Compound	Case	Method	Distance from the sheet's mid-plane [Å]	Bader charge of Cl [e]	Magnetic moment in the PAW sphere of Cl [μB]	Shortest distance from the guest Cl to the sheet's C [Å]	Largest displacement of an atom of the sheet [Å]	Deformation energy of the sheet [eV]
one Cl atom on free-standing graphene with a divacancy whose 4 rim atoms each carry one H	at the top of the permeation barrier	r2SCAN+rVV10	0.28	-0.17	0.04	1.76	1.22	3.60